First-principles data

phosphorus impurity at the CSL Σ3 (112)[1-10] symmetric tilt boundary in face-centred cubic copper, 1 solute atom per 0.63 nm² by r2SCAN meta-GGA (remark: not checked against measurements) → solute energy at the fracture surface, left in place after cleavage, relative to substitutional solution in bulk Cu (negative = segregates) -0.92 eV
interfacial Ti in the Cu(111)/N-TaN(0001) coincidence interface (N-terminated TaN, WC structure type), interfacial solute density of one atom per 0.66 nm², 4:3 surface cells in coincidence at 30°, TaN side strained by -0.6% and -0.6% by r2SCAN meta-GGA (remark: not checked against measurements; an idealized interface, with no sites tried inside the TaN; the two sides sheared, so it depends on the coverage; the fracture surfaces are metastable) → free-surface segregation energy of a solute from a substitutional site in bulk Cu to the TaN fracture surface (negative if bound) -4.19 eV
Cl segregant at the N-terminated Cu(111)/TiN(111) coincidence interface, interfacial solute density of one atom per 0.66 nm², 4:3 surface cells in coincidence at 30°, TiN side strained by -2.4% and -2.4% by r2SCAN meta-GGA (remark: not checked against measurements; an idealized interface, with no sites tried inside the TiN) → E_seg^FS, solute from a bulk substitutional site in Cu to the Cu fracture surface (negative = binding) -3.82 eV
Si at the coincidence interface of Cu(111) with bcc Ta(110), one solute atom per 0.78 nm², matched at 14:10 surface cells, rotated by 10.2°, Ta strained by 3.1% and -2.7% by r2SCAN meta-GGA (remark: not checked against measurements; an idealized interface, with no sites tried inside the Ta; the conductor would break within itself first) → E_seg^FS, solute from a bulk substitutional site in Cu to the Cu fracture surface (negative = binding) -0.43 eV
Pt segregant at the coincidence interface between Cu(111) and β-Si3N4(0001), interfacial solute density of one atom per 0.50 nm², 9:1 surface cells in coincidence at 0°, Si3N4 side strained by -0.3% and -0.3% by r2SCAN meta-GGA (remark: not checked against measurements; an idealized interface, with no sites tried inside the Si3N4; the conductor would break within itself first; the fracture surfaces are metastable; includes a transfer of charge that parted faces wouldn't have) → free-surface segregation energy of a solute from a substitutional site in bulk Cu to the Si3N4 fracture surface (negative if bound) 1.05 eV
Al impurity at the coincidence interface of (111)-oriented Cu and (0001)-oriented Ti, solute coverage 1 atom per 0.66 nm², 4:3 coincidence cell, 30° rotation, Ti strained -0.6% and -0.6% by r2SCAN meta-GGA (remark: not checked against measurements; an idealized interface, with no sites tried inside the Ti; the conductor would break within itself first) → E(solute on Ti fracture surface) − E(substitutional solute in bulk Cu) 0.75 eV
Ge impurity at the coincidence interface of (111)-oriented Cu and (0001)-oriented Ru, solute coverage 1 atom per 0.72 nm², 13:12 coincidence cell, 16.1° rotation, Ru strained -2.7% and -2.7% by r2SCAN meta-GGA (remark: not checked against measurements; an idealized interface, with no sites tried inside the Ru; the conductor would break within itself first) → E(solute on Ru fracture surface) − E(substitutional solute in bulk Cu) -0.94 eV
silicon at the coincidence-lattice interface of copper (111) with the oxygen-terminated (0001) face of α-quartz SiO2, interfacial solute density of one atom per 0.66 nm², 4:1 surface cells in coincidence at 0°, SiO2 side strained by 2.8% and 2.8% by r2SCAN meta-GGA (remark: not checked against measurements; an idealized interface, with no sites tried inside the SiO2; the conductor would break within itself first; the bare oxygen-rich face may have a lower form) → E_seg^FS, solute from a bulk substitutional site in Cu to the Cu fracture surface (negative = binding) -0.43 eV